Calculated properties

EAM (force field) gives the (101) face of CoMo2 (I4/mcm) (5.5 Å film) a surface energy of 2.26 J/m2.
PET-OMAD-S (machine-learned potential) gives the (11-20) face of V2CSi (R-3m) (4.3 Å film) a surface energy of 2.66 J/m2.
LDA gives the (100) surface of GeSiO4 (Pmn21) (5.6 Å film) (remark: doubtful: it includes the strain energy of another functional's geometry) a surface energy of 1.69 J/m2.
PET-OMat-S (machine-learned potential) predicts that the (11-20) face of Al2GaAs3 (P3m1) (6.0 Å film) has a surface energy of 0.69 J/m2.
GGA-PBEsol predicts that the (010) surface of SnGeO4 (P21212) (10.2 Å film) (remark: doubtful: it includes the strain energy of another functional's geometry) has a surface energy of 1.38 J/m2.
r²SCAN gives the (010) face of Al3GaPAs3 (Cm) (4.0 Å film) (remark: doubtful: it includes the strain energy of another functional's geometry) a surface energy of 0.68 J/m2.
EAM (force field) predicts that the (100) face of Mo2W (Fmmm) (6.3 Å film) has a surface energy of 2.66 J/m2.
vdW-DF-C09 gives the (010) face of brannerite-type cadmium metavanadate (5.3 Å film) (remark: doubtful: it includes the strain energy of another functional's geometry) a surface energy of 0.92 J/m2.
GGA-PBE predicts that the (111) face of iron (Fm-3m) (9.8 Å film) (remark: doubtful) has a surface energy of 2.71 J/m2. In experiments on Fe (Im-3m), the mean surface energy is 1.95 J/m².
TPSS gives the (001) surface of NaSbO2 (C2/c) (8.7 Å film) (remark: doubtful: it includes the strain energy of another functional's geometry) a surface energy of 0.38 J/m2.
PET-MAD-S 1.6 (machine-learned potential) predicts that the (10-10) face of TiHf2C3 (P-3m1) (8.3 Å film) has a surface energy of 4.06 J/m2.
GGA-PBE gives the (100) face of CuCo (C2/m) (8.2 Å film) a surface energy of 1.53 J/m2.
r²SCAN predicts that the (001) face of monoclinic nickel diphosphide (C2/c) (7.3 Å film) has a surface energy of 1.81 J/m2.
MACE-MPA-0+D3(BJ) (machine-learned potential) gives the (100) face of HfCaO2Te (I4mm) (3.8 Å film) a surface energy of 0.89 J/m2.
PET-OMAD-S (machine-learned potential) predicts that the (100) face of Nb2CN (Imm2) (4.5 Å film) has a surface energy of 3.01 J/m2.
rSCAN gives the (100) face of TiHfSi2 (Pmn2_1) (7.4 Å film) (remark: doubtful: it includes the strain energy of another functional's geometry) a surface energy of 1.98 J/m2.
LDA gives the (11-20) face of beta-Zr2N2S (7.1 Å film) a surface energy of 1.79 J/m2.
vdW-DF-cx gives the (001) face of GaCsS2-mC16 (11.0 Å film) (remark: doubtful: it includes the strain energy of another functional's geometry) a surface energy of 0.48 J/m2.
PBE+D3(BJ) predicts that the (001) face of B1 potassium fluoride (16.3 Å film) (remark: doubtful: it includes the strain energy of another functional's geometry) has a surface energy of 0.33 J/m2.
GGA-PBE predicts that the (100) surface of MgZn (Pmmn) (7.8 Å film) has a surface energy of 0.68 J/m2.
GGA-PBE gives the (010) surface of CuAl3 (R-3m) (4.2 Å film) (remark: doubtful: it includes the strain energy of another functional's geometry) a surface energy of 1.04 J/m2.
WC predicts that the (001) face of NiCo2Si6 (Immm) (22.5 Å film) (remark: doubtful: it includes the strain energy of another functional's geometry) has a surface energy of 1.95 J/m2.
AM05 gives the (100) face of epsilon-SnAg3 (9.5 Å film) (remark: doubtful: it includes the strain energy of another functional's geometry) a surface energy of 0.80 J/m2.
GGA-PBEsol gives the (010) face of GaAgCa2 (Amm2) (8.2 Å film) a surface energy of 0.77 J/m2.